1. olivine-type CaYGaO4 [Pnma]: r²SCAN strongest infrared line 328 cm-1, strongest infrared line's intensity 881 km/mol, total infrared intensity 4827 km/mol, highest polar longitudinal frequency 740 cm-1
2. IrAsP [P2$_1$/c]: r²SCAN Frohlich coupling (hole) 0.19, Frohlich coupling (electron) 0.31
3. FePd$_8$ [I4/mmm]: GGA-PBEsol current weighted mean free path at 300 K 26 nm, currents spin polarisation towards the majority 64 %
4. double perovskite Ba$_2$InSbO$_6$, mobile electrons: HSE06 + SOC Seebeck coefficient at 300 K (doping 1e+18 per cm³) -300 μV/K, Seebeck coefficient at 300 K (doping 1e+19 per cm³) -125 μV/K, Seebeck coefficient at 300 K (doping 1e+20 per cm³) -32 μV/K
5. BaHI [P4/nmm], mobile electrons: HSE06 + SOC Seebeck coefficient at 900 K (doping 1e+18 per cm³) -546 μV/K, Seebeck coefficient at 900 K (doping 1e+19 per cm³) -350 μV/K, Seebeck coefficient at 900 K (doping 1e+20 per cm³) -167 μV/K
6. AgInSeS [I2$_1$2$_1$2$_1$]: r2SCAN+rVV10 vibrational free energy (50 K) 26 meV/atom, vibrational free energy (100 K) 18 meV/atom, vibrational free energy (200 K) -8 meV/atom, vibrational free energy (298 K) -46 meV/atom, vibrational free energy (600 K) -205 meV/atom, vibrational free energy (1000 K) -475 meV/atom
7. CaMgSn [Pnma], holes: HSE06 + SOC Seebeck coefficient at 600 K (doping 1e+18 per cm³) -41 μV/K, Seebeck coefficient at 600 K (doping 1e+19 per cm³) -34 μV/K, Seebeck coefficient at 600 K (doping 1e+20 per cm³) 39 μV/K, Seebeck coefficient at 600 K (doping 1e+21 per cm³) 45 μV/K
8. Na$_2$(NH$_3$)$_2$B$_{12}$H$_{12}$ [P$\bar{3}$m1], mobile electrons: r2SCAN + SOC Seebeck coefficient at 300 K (doping 1e+18 per cm³) -401 μV/K, Seebeck coefficient at 300 K (doping 1e+19 per cm³) -211 μV/K, Seebeck coefficient at 300 K (doping 1e+20 per cm³) -67 μV/K